When P_Si close to the Si4O5N2–Si(001) interface (1.0 Å from interface 1 on the Si side) is calculated with TASK (remark: one site in one model; the same calculation in HSE06 missed its lab check), the +1/-1 CTL with respect to the VBM of Si is 0.93 eV. We ran TASK on a Si vacancy with added H near the interface of SiO2 on Si(001) (model 3) (3.4 Å from interface 1 on the Si side) (remark: one site in one model; includes a wider rearrangement of the stack; its rebonding leaves an atom further out short of a bond; the same calculation in HSE06 missed its lab check) and found that its 0/-1 CTL with respect to the VBM of Si is 0.49 eV. We ran DFT-r2SCAN on an O vacancy near the interface of a HfO2 and SiO2 bilayer on Si(001), HfO2 outermost (d = 0.4 Å into a-SiO2 from the second SiO2–HfO2 interface (#3), site coordinated by 2 Hf and 1 Si) (remark: one site in one model; one charge is only metastable; the same calculation in HSE06 missed its lab check) and found that its +1/0 CTL with respect to the VBM of Si is -1.63 eV. We ran HISS on the B_Si–H complex near the Si(001)/Si3N4 interface (9.3 Å from interface 1 on the Si side) (remark: one site in one model; one charge is only metastable; the same calculation in HSE06 missed its lab check) and found that its 0/-1 CTL with respect to the VBM of Si is 1.58 eV.